{"compound": "Si(100) 2×1 with both atoms of every dimer bearing one Cl, and F in place of 5.1 Cl per nm²", "system": "1.18 nm² surface cell", "method": "r²SCAN+rVV10", "remark": "this method missed its lab check on level shifts", "shift of the vacuum level from the unmodified surface (against the potential deep in the slab) [eV]": 0.37}
{"compound": "hydroxylated m-HfO2 (001) surface, bridging OH density 7.6 nm⁻², following replacement of 0.9 OH nm⁻² by Br", "system": "1.05 nm² surface cell", "method": "r²SCAN+rVV10", "shift of the vacuum level from the unmodified surface (against the potential deep in the slab) [eV]": 0.25}
{"compound": "reconstruction of the clean β-phase Ga2O3 (010) face, after HF adsorption (2.9 molecules nm⁻²)", "system": "1.37 nm² surface cell", "method": "HSE06//r²SCAN+rVV10", "remark": "a rebuilt layer, which a real surface needn't reach", "shift of the vacuum level from the unmodified surface (against the potential deep in the slab) [eV]": -1.38}
{"compound": "2D MoS2 (one monolayer thick) after swapping 2.9 S atoms per square nanometre for F", "system": "1.40 nm² surface cell", "method": "rev-vdW-DF2//r²SCAN+rVV10", "shift of the vacuum level from the unmodified surface (against the potential deep in the slab) [eV]": 0.12}